{"compound": "a-InGaZnO4 (cooling rate 3 K/ps)", "system": "O atom (neighbours Zn at 1.97 Å (which has 4 O), In at 2.17 Å (6 O), Zn at 2.22 Å (5 O), In at 2.26 Å (6 O); 2.48 Å from the defect) with the most spin in its sphere at interstitial H (charge 0; as H on metal; nearest metals Zn at 1.7 Å, Zn at 1.8 Å, Ga at 2.9 Å, Zn at 3.4 Å and Zn at 3.5 Å)", "method": "LAK on r2SCAN geometries", "remark": "a learned potential made the glass; this form is never the stable one in HSE06", "s-orbital spin population in the atom's PAW sphere [electrons]": 0.005, "l = 1 projected spin population in the atom's PAW augmentation sphere [electrons]": 0.189}